DFT results

Calculations on AcHO2 [P21] with r2SCAN meta-GGA yield a hole effective mass at 6° from the a axis of 1.6 m0, a hole effective mass along the b axis of 2.8 m0 and a hole effective mass at 6 degrees from the direction perpendicular to the ab plane of 4.9 m0. With r2SCAN+rVV10, we obtain for CaCl6Na2Pb [R3] a basal-plane hole effective mass of 4.8 m0 and a hole effective mass along the c axis of 15 m0. With r2SCAN+rVV10, we obtain for AlCd2LiTe4 [I-4] a basal-plane hole effective mass of 0.70 m0 and a hole effective mass along the c axis of 0.71 m0. With r2SCAN+U, we obtain for B2CrO6Zn [R-3] a basal-plane hole effective mass of 3.0 m0 and a hole effective mass along the c axis of 4.5 m0.